Within r²SCAN on HSE06 geometries, the N_O–B_Mg pair in MgO (charge +1, spin 1/2, about Cs symmetry, nucleus: N with 1 B at 1.44 Å and 5 Mg at 2.23 to 2.50 Å, part of the defect and with the most spin) (remark: this charge is never the stable one; in a test radical the isotropic part was over 25% off the all-electron value) is found to have an a_iso(¹⁴N) of 39.8 MHz and a ¹⁴N anisotropic hyperfine constant b (A∥ = a + 2b) of 34.7 MHz.

The Be_B–Al_B pair in h-BN (at the measured lattice, charge 0, spin 1/2, about C1 symmetry, nucleus: N with 3 B at 1.43 to 1.47 Å, 2.4 Å from the atom with the most spin) was studied in DD-PBE0 on HSE06 geometries, where its a_iso(¹⁴N) equals 5.06 MHz, its ¹⁴N anisotropic hyperfine constant b (A∥ = a + 2b) equals 2.64 MHz, its ¹⁴N NQCC equals 0.56 MHz and its atomic spin population (Voronoi partitioning) equals 0.044 electrons.